Simulation summary

Crystal; Symmetry; Case; Method; Mean distance from V to its 4 nearest neighbours [Å]
La2VWN4; Pmma; 2 + 2 superlattice; r²SCAN; 1.979